non-crystalline InGaZnO₄, Ga atom (bonded to 4 O at 1.82 to 1.88 Å) (the lower in coupling of 2 such), defect-free, melt-quenched sample 1 | HSE06 on r2SCAN geometries (remark: such values missed their lab check; a learned potential made the glass) | C_Q(⁷¹Ga): 10.6 MHz